Computed values

CaPt<sub>3</sub>Ga<sub>2</sub> (P6/mmm, #191) by DFT (r2SCAN) → Ca 3d PDOS at E<sub>F</sub> (states/eV/Ca atom) 0.11, Pt 5d PDOS at E<sub>F</sub> (states/eV/Pt atom) 0.13, Ga 4s PDOS at E<sub>F</sub> (states/eV/Ga atom) 0.034, Ga 4p PDOS at E<sub>F</sub> (states/eV/Ga atom) 0.21